Ni3Si2Y (P6/mmm, no. 191) / PBEsol+DMFT / largest long-lived d-shell local moment in the paramagnetic state 0.089 μ_B / largest instantaneous d-shell magnetic moment 1.000 μ_B / quasiparticle mass enhancement 1.212
Mo2O12Y5 (C2/m, no. 12), -1.5% uniaxial strain along [100] / PBEsol+DMFT / largest long-lived d-shell local moment in the paramagnetic state 0.333 μ_B / largest instantaneous d-shell magnetic moment 1.571 μ_B
TiMnTe4 (C2/m) / PBEsol+DMFT / largest long-lived d-shell local moment in the paramagnetic state 3.393 μ_B / largest instantaneous d-shell magnetic moment 3.578 μ_B
OsPdSc2 (P4/mmm, no. 123), on the lattice of Sc2OsNi / PBEsol+DMFT / largest long-lived d-shell local moment in the paramagnetic state 0.010 μ_B / largest instantaneous d-shell magnetic moment 0.748 μ_B / quasiparticle mass enhancement 1.003
Au8Cr (I4/mmm, no. 139) / PBEsol+DMFT / largest long-lived d-shell local moment in the paramagnetic state 4.427 μ_B / largest instantaneous d-shell magnetic moment 4.495 μ_B
C4Hf3O2S2Ti5 (Pm, no. 6) / PBEsol+DMFT / largest long-lived d-shell local moment in the paramagnetic state 0.113 μ_B / largest instantaneous d-shell magnetic moment 1.554 μ_B / quasiparticle mass enhancement 1.145
Ag3Br8Cu (R-3m, no. 166), at 2 GPa / PBEsol+DMFT / largest long-lived d-shell local moment in the paramagnetic state 0.004 μ_B / largest instantaneous d-shell magnetic moment 0.219 μ_B / quasiparticle mass enhancement 1.000
Y4Co3Pt (P4/mmm) / PBEsol+DMFT / largest long-lived d-shell local moment in the paramagnetic state 0.547 μ_B / largest instantaneous d-shell magnetic moment 1.502 μ_B / quasiparticle mass enhancement 1.882
NbS4Se4W3 (Imm2, no. 44) / PBEsol+DMFT / largest long-lived d-shell local moment in the paramagnetic state 0.134 μ_B / largest instantaneous d-shell magnetic moment 1.693 μ_B / quasiparticle mass enhancement 1.040
Ba2CoCuN (P4/mmm, no. 123), on the lattice of Ba2CoAuN / PBEsol+DMFT / largest long-lived d-shell local moment in the paramagnetic state 1.150 μ_B / largest instantaneous d-shell magnetic moment 1.828 μ_B / quasiparticle mass enhancement 2.998
HfZr2CrC4 (P1), P1 order / PBEsol+DMFT / largest long-lived d-shell local moment in the paramagnetic state 1.680 μ_B / largest instantaneous d-shell magnetic moment 2.446 μ_B
niobium arsenide (I41md, no. 109), -2.25% uniaxial strain along [110] / PBEsol+DMFT / largest long-lived d-shell local moment in the paramagnetic state 0.000 μ_B / largest instantaneous d-shell magnetic moment 1.729 μ_B / quasiparticle mass enhancement 1.096
Al2Fe3Si (P-3m1, no. 164) / PBEsol+DMFT / largest long-lived d-shell local moment in the paramagnetic state 0.308 μ_B / largest instantaneous d-shell magnetic moment 1.636 μ_B / quasiparticle mass enhancement 1.443
MnNbPd6 (P4/mmm, no. 123) / PBEsol+DMFT / largest long-lived d-shell local moment in the paramagnetic state 4.141 μ_B / largest instantaneous d-shell magnetic moment 4.210 μ_B
AsCo2PdTe (P21/m, no. 11) / PBEsol+DMFT / largest long-lived d-shell local moment in the paramagnetic state 0.144 μ_B / largest instantaneous d-shell magnetic moment 1.418 μ_B / quasiparticle mass enhancement 1.339
Zr3Ti3Pb2 (P-6m2) / PBEsol+DMFT / largest long-lived d-shell local moment in the paramagnetic state 0.391 μ_B / largest instantaneous d-shell magnetic moment 1.710 μ_B / quasiparticle mass enhancement 1.257
LuNiZn4 (F-43m, no. 216), on the lattice of LuRuZn4 / PBEsol+DMFT / largest long-lived d-shell local moment in the paramagnetic state 0.100 μ_B / largest instantaneous d-shell magnetic moment 0.964 μ_B / quasiparticle mass enhancement 1.154
MnNi7 (Im-3m, no. 229), on the lattice of MnFe7 / PBEsol+DMFT / largest long-lived d-shell local moment in the paramagnetic state 3.573 μ_B / largest instantaneous d-shell magnetic moment 3.718 μ_B
Bi2O6Ru (C2/m, no. 12), -0.8% biaxial strain in the (100) plane / PBEsol+DMFT / largest long-lived d-shell local moment in the paramagnetic state 0.251 μ_B / largest instantaneous d-shell magnetic moment 1.677 μ_B / quasiparticle mass enhancement 1.202
O3RuSb (Pm-3m, no. 221) / PBEsol+DMFT / largest long-lived d-shell local moment in the paramagnetic state 0.511 μ_B / largest instantaneous d-shell magnetic moment 1.391 μ_B / quasiparticle mass enhancement 1.633
nickel gallium sulfide (C2/m, no. 12), -1.5% biaxial strain in the (001) plane / PBEsol+DMFT / largest long-lived d-shell local moment in the paramagnetic state 1.159 μ_B / largest instantaneous d-shell magnetic moment 1.376 μ_B
FeHf3Ir2 (P4/mmm, no. 123), -1.2% biaxial strain in the (001) plane / PBEsol+DMFT / largest long-lived d-shell local moment in the paramagnetic state 0.882 μ_B / largest instantaneous d-shell magnetic moment 1.835 μ_B / quasiparticle mass enhancement 1.674
AgAuNiBi (P3m1) / PBEsol+DMFT / largest long-lived d-shell local moment in the paramagnetic state 0.110 μ_B / largest instantaneous d-shell magnetic moment 0.964 μ_B / quasiparticle mass enhancement 1.322
C6Ge3Ta2Ti (P3m1, no. 156), on the lattice of Ta2TiSi3C6 / PBEsol+DMFT / largest long-lived d-shell local moment in the paramagnetic state 0.079 μ_B / largest instantaneous d-shell magnetic moment 1.466 μ_B / quasiparticle mass enhancement 1.017